Calculated properties

* Rh [Fm-3m]: DFT-LDA density of states within about 0.2 eV of the Fermi energy 1.230 states/eV per atom, average electron speed at the Fermi level 6.378 10⁵ m/s, G_Hill 185.0 GPa, aggregate Young's modulus Y (VRH) 466.1 GPa, second-order elastic constant C11 503.9 GPa, second-order elastic constant C12 232.3 GPa; vs measured: shear modulus 150 GPa (fcc, 293 K), Young's modulus 379 GPa (293 K, low reliability), C11 413 GPa (fcc, 300 K), C12 194 GPa (fcc, 300 K)
* tetragonal W4PCl [P4mm]: r2SCAN+rVV10 density of states within about 0.2 eV of the Fermi energy 0.660 states/eV per atom